Computed values

Q: What does r2SCAN + one-dimensional multiphonon theory with HSE06 coupling give for the C_O defect in monoclinic ZrO2 in P21/c, monoclinic (3-fold Zr-coordinated O site, mean distance 2.09 Å, total magnetic moment 1 μB for q = +5 and 0 μB for q = +4, metastable configuration for q = +5) (remark: it has rearranged away from the named sites; one charge is never the lowest (negative U); other routes probably dominate; such values missed their lab check badly, and real capture can be far faster)?
A: The σn(T = 300 K) for direct multiphonon capture of an electron at a defect of charge +5 is 1.4e-23 cm².